Calculations on rhodium replacing silicon at the Frank partial dislocation bordering an inserted extra plane in Si (#227) (Burgers vector 1/3⟨111⟩, line along ⟨110⟩, fault plane (111), core structure: 5/7 ring, with every atom fourfold, one defect per 15.4 Å of line) with HSE06 on r2SCAN geometries (remark: the same calculation in r2SCAN missed its lab check) yield a binding energy to the dislocation (positive = attractive) for a mid-gap Fermi level, charge state 0 at the core and +1 in the bulk of 1.44 eV, a binding energy to the dislocation in charge state +1 (positive = attractive) of 1.24 eV, a binding energy to the dislocation in charge state 0 (positive = attractive) of 1.45 eV and a binding energy to the dislocation in charge state -1 (positive = attractive) of 1.56 eV. With r2SCAN, we obtain for substitutional Ti on the Si site at the C core of the basal 90° Shockley partial dislocation in SiC (#186) (4H polytype, Burgers vector 1/3⟨1-100⟩, line along ⟨11-20⟩, glide plane (0001), core structure: glide set, with the double-period reconstruction, one defect per 12.3 Å of line) (remark: this method missed its lab check in Si) a defect–dislocation binding energy at E_F = E_V + 0.48 eV, positive for attraction of 0.74 eV and a defect–dislocation binding energy at E_F = E_V + 2.4 eV, positive for attraction of 1.80 eV. Calculations on Ni interstitial at the Ga-core 30° Shockley partial dislocation in GaAs (#216) (Burgers vector 1/6⟨112⟩, line along ⟨110⟩, glide plane (111), core structure: glide set, with its core atoms paired along the line, one defect per 16.0 Å of line) with r2SCAN (remark: this method missed its lab check in Si) yield a defect–dislocation binding energy at E_F = E_V + 0.18 eV, positive for attraction of 0.69 eV and a defect–dislocation binding energy at E_F = E_V + 0.88 eV, positive for attraction of 0.59 eV. Calculations on Mn substituting for Ga at a c-type threading screw dislocation (TSD) in GaN (#186) (Burgers vector [0001], line along [0001], lowest core structure found, one defect per 10.4 Å of line) with dielectric-dependent r2SCAN hybrid on r2SCAN geometries (remark: the same calculation in r2SCAN missed its lab check in Si) yield a binding energy to the dislocation (positive = attractive) for a mid-gap Fermi level, charge state +1 at the core and 0 in the bulk of 1.69 eV.